DFT results

Q: What does DFT-LDA give for monoclinic MoSnS4 [No. 8] (biaxial ε_∥ = +1.5%, (100) plane)?
A: The computed band gap is 0.00 eV.

Q: What does rev-vdW-DF2 give for 1T-PdSe2 [No. 164] (uniaxial strain ∥ [0001]: -2%)?
A: The computed band gap is 0.00 eV.
In experiments on unstrained PdSe2 (Pbca), the band gap is 0.4 eV (thermal gap).

Q: What does r2SCAN+D3(BJ) give for hexagonal CdCaAsH [No. 186] (uniaxial strain ∥ [11-20]: +1.5%) (remark: without LO-TO splitting)?
A: The highest phonon wavenumber at q = 0 (without LO–TO splitting) is 1380 cm⁻¹.

Q: What does MS0 give for rhombohedral H4PbNCl3 [No. 146]?
A: The formation energy per atom is -0.82 eV per atom.

Task: estimate the DFT (r2SCAN) result for monoclinic RhIr3Fe [No. 8] (remark: not the ground state).
Answer: Ir–neighbour distance averaged over the 12 closest atoms 2.692 Å and Rh–neighbour distance averaged over the 12 closest atoms 2.694 Å

Q: What does DFT (PBEsol) give for B19 AuTi (biaxial ε_∥ = +1%, (001) plane)?
A: The net spin moment is 0.27 Bohr magnetons per atom.

Q: What does DFT-LDA give for Li2Cd2PSb [R3m]?
A: The formation energy per atom is -0.41 eV per atom.

Task: estimate the mBEEF result for MgZnS2 [I-42d].
Answer: atomic volume 21.4 Å3/atom

Task: estimate the DFT (PBEsol) result for tetragonal Cu2PtPd5 [No. 139].
Answer: near-Fermi-level density of states (DOS, window half-width ≈ 0.4 eV) 0.971 states/eV per atom, G_VRH 68.25 GPa, VRH-averaged elastic modulus E 184.4 GPa, Γ-point frequency of the computational cell's topmost phonon branch 266.0 cm⁻¹, enthalpy of mixing ΔH_mix from the Pm-3m end members Pd3Cu and Pt3Cu -5.542 meV/atom and ν (Hill average) 0.351

Q: What does mBEEF give for La2CrCoO6 [R-3]?
A: The maximum spin magnetic moment on a single atom is 2.872 Bohr magnetons.

Q: What does mBJ give for GaAl2BN4 [I-42m] (-3% biaxial strain in the (001) plane)?
A: The computed band gap is 4.73 eV.

Q: What does PBEsol+SOC give for tetragonal In2CuAsSe2 [No. 119] (biaxial ε_∥ = +1.5%, (001) plane)?
A: The lowest optical-branch frequency at the BZ center (negative for an imaginary mode) is 42.84 cm⁻¹.

Task: estimate the DFT (PBEsol) result for hexagonal SnAgSc [No. 187] (at the lattice parameters of ScAgGa).
Answer: average nearest-neighbor distance 2.712 Å and mean Sn-site bond distance (CN = 3) 2.565 Å

Q: What does DFT (r2SCAN) give for WC-type ZrTe (uniaxial strain ∥ [11-20]: +0.75%)?
A: The near-Fermi-level density of states (DOS, window half-width ≈ 0.2 eV) is 0.145 states/eV per atom, the strain energy is 0.370 meV/atom and the tension-positive uniaxial stress is 0.680 GPa.

Task: estimate the DFT (PBEsol) result for tetragonal Y2SiSe [No. 141] (remark: doubtful).
Answer: electron-phonon resistivity at 300 K 34.5 micro-ohm cm

Task: estimate the r2SCAN+D3(BJ)-ATM result for rhombohedral Zn4BeS3Te2 [No. 160] (biaxial ε_∥ = -2%, (10-10) plane).
Answer: strain energy 6.706 meV/atom and mean in-plane normal stress in the tension-positive convention -2.470 GPa

Task: estimate the DFT-LDA result for tetragonal InGa3Ba [No. 107].
Answer: lowest optical-branch frequency at the BZ center (negative for an imaginary mode) 47.63 cm⁻¹

Q: What does DFT (PBEsol) give for Cs2NaLiMn2Te4 [C222] (remark: not the ground state; doubtful)?
A: The m_e* is 1.48 m0.

Q: What does hybrid DFT (HSE06) give for rhombohedral CdCa2SO6 [No. 148]?
A: The bulk modulus is 146 GPa.

Q: What does DFT-LDA give for rhombohedral AlInO3 [No. 161] (remark: doubtful)?
A: The harmonic mean of the directional hole effective masses is 2.729 m0.

Q: What does EAM (force field) give for TaPt2Ni [I-4m2]?
A: The lowest optical-branch frequency at the BZ center (negative for an imaginary mode) is 97.32 cm⁻¹.

Q: What does AM05 give for tetragonal Ni2LaGe2 [No. 139]?
A: The near-Fermi-level density of states (DOS, window half-width ≈ 0.2 eV) is 0.825 states/eV per atom.

Task: estimate the CAM-B3LYP result for HgZn4SSe4 [R3m] (+1% biaxial strain in the (10-10) plane).
Answer: computed lowest direct band-gap energy E_dir 3.526 eV, strain energy 1.711 meV/atom and mean in-plane normal stress in the tension-positive convention 1.146 GPa

Task: estimate the hybrid DFT (HSE06) result for orthorhombic CdMgSeS [No. 25].
Answer: lowest optical-branch frequency at the BZ center (negative for an imaginary mode) 39.43 cm⁻¹